- MoWS4, 2D sheet: PBE electron affinity 4.13 eV
- Hf3S5Se, sheet: HSE06 electron affinity 4.85 eV
- CdTeMoO6, sheet: r²SCAN+rVV10 electron affinity 4.76 eV
- SnZr3S8, 2D sheet: HSEsol electron affinity 6.34 eV
- MgB2H8, 2D sheet: PBEsol electron affinity 3.13 eV
- PbCl2, 2D sheet: PBE electron affinity 4.30 eV
- In2SeS, 2D sheet: RPBE (remark: doubtful) electron affinity 4.23 eV
- ZnSiCl6, 2D sheet: PBEsol electron affinity 3.63 eV
- MoSSe, 2D sheet, +3% in-plane biaxial strain: r²SCAN electron affinity 4.65 eV
- Mo2SSe3, 2D sheet, uniaxially strained in-plane by +1%, normal to a shortest lattice vector: PBE (remark: doubtful) electron affinity 3.94 eV
- MnFeBr4, sheet: PBEsol+U electron affinity 4.01 eV
- SnGeSe2, sheet: HSEsol electron affinity 3.92 eV